First-principles data

compound, space group, system, functional, strain energy Es [meV atom⁻¹], mean biaxial stress (tension positive) [GPa]
rhombohedral AlBN2, "R3m, #160", "+2% biaxial strain in (0001), no Poisson relaxation", DFT (r2SCAN), 11.64, 11.46
Sr2TiNbO6, P4/mmm, -2% biaxial strain in the (001) plane, PET-OMat-S (machine-learned potential), 12.41, -8.028